Computed values

Within SCAN+rVV10, triclinic C4H6N4O3Se2 (space group No. 2) (at p = 2 GPa) is found to have a computed band gap of 3.29 eV.
monoclinic In2Ga4SeS5 (space group No. 8) (shear strain of +3.6% between the [010] and [100] directions) was studied in evGW@r2SCAN, where its computed band gap equals 2.49 eV.
cubic PbSrCrSnO6 (space group No. 216) was studied in HSEsol, where its computed band gap equals 0.00 eV.
Within hybrid DFT (HSE06), trigonal YLuTi2O6 (space group No. 164) (lattice fixed to that of YLuAl2O6) (remark: doubtful: a missing or small moment may come from starting with too little spin, or none) is found to have a computed band gap of 0.00 eV.
Within vdW-DF3-opt1, orthorhombic ZnAl5 (space group No. 65) (lattice fixed to that of ZnGa5) is found to have a computed band gap of 0.00 eV.
trigonal ordered Al0.5Ga0.5N (space group No. 164) was studied in M05, where its computed band gap equals 3.90 eV.
trigonal Be3Zn3S4Te2 (space group No. 156) was studied in DFT (r2SCAN), where its computed band gap equals 1.86 eV.
orthorhombic BaPd (space group No. 62) was studied in hybrid DFT (HSE06), where its computed band gap equals 0.00 eV.
Within DFT (LDA), trigonal BeMn2Se2Te (space group No. 156) (remark: not the ground state) is found to have a computed band gap of 0.00 eV.
Within vdW-DF2, ZrGaZn2 (space group I4/mmm) is found to have a computed band gap of 0.00 eV.
AgCu2GaS4 (space group Pmn21) was studied in r2SCAN-L, where its computed band gap equals 0.00 eV.
Within MS2, tetragonal Na2CaSiSe4 (space group No. 121) is found to have a computed band gap of 2.81 eV.
tetragonal IrAlO4 (space group No. 109) was studied in HSEsol, where its computed band gap equals 0.00 eV.
Within r2SCAN+D3(BJ), trigonal HfPt3S4Se4 (space group No. 156) (at p = 1 GPa) (remark: doubtful: the gap is so narrow that the bands may be crossed or inverted) is found to have a computed band gap of 0.10 eV.
Within r2SCANh, In4Ga2P5As (space group P3m1) is found to have a computed band gap of 1.02 eV.
Within AM05, tetragonal BaLa2O2 (space group No. 139) (remark: doubtful: it relaxed to a cell whose proportions differ from the given one's by over 8%) is found to have a computed band gap of 0.00 eV.